Computed values

Formula; Space group; Case; Functional; Density of states within about 0.4 eV of the Fermi level [states/eV per atom]
trigonal Mo2NbTaP4; P3m1; Cl substituting for P (site 3 of 8), 4.17% Cl doping; BEEF-vdW; 0.478
L12 CuAu3; -; W substituting for Au, substitution level 1/24; r2SCAN+rVV10; 0.398